Computed values

| Crystal | Symmetry | Case | Theory | Result |
|---|---|---|---|---|
| YZnPO | R-3m, No. 166 | biaxial ε∥ = -0.8%, (10-10) plane | PET-OMAD-S (machine-learned potential) | strain energy per atom 1.252 meV per atom; avg. in-plane stress (+ = tension) -1.599 GPa |
| W2MoS6 | P3m1, No. 156 | +3% (0001) biaxial strain, out-of-plane dimension fixed | r2SCAN+D3(BJ) | strain energy per atom 29.54 meV per atom; avg. in-plane stress (+ = tension) 8.298 GPa |
| MgZnSi2O6 | R3 | -2.4% uniaxial strain along [11-20] | rigid-ion Morse (force field) | strain energy per atom 3.697 meV per atom; uniaxial stress σ (positive in tension) -5.441 GPa |
| double perovskite barium yttrium niobate | - | biaxial ε∥ = -0.5%, (111) plane | PET-MAD-S 1.6+D3(BJ) (machine-learned potential) | strain energy per atom 0.580 meV per atom; avg. in-plane stress (+ = tension) -1.254 GPa |
| Ru2RhCo | P2/m | +2.25% shear strain between [100] and [010] | MACE-MPA-0 (machine-learned potential) | strain energy per atom 3.480 meV per atom; τ_shear 3.683 GPa |
| In2PAs | R3m, No. 160 | [11-20] axis strained uniaxially by +1% | GFN1-xTB (tight binding) | strain energy per atom 0.458 meV per atom; uniaxial stress σ (positive in tension) 0.546 GPa |
| MgSc2V2Cd | Cmmm, No. 65 | biaxial ε∥ = +2.4%, (001) plane | MACE-MPA-0 (machine-learned potential) | strain energy per atom 5.128 meV per atom; avg. in-plane stress (+ = tension) 1.620 GPa |
| sphalerite-type cadmium(II) selenide | - | biaxial ε∥ = +0.75%, (111) plane | Stillinger-Weber (force field) | strain energy per atom 1.092 meV per atom; avg. in-plane stress (+ = tension) 0.834 GPa |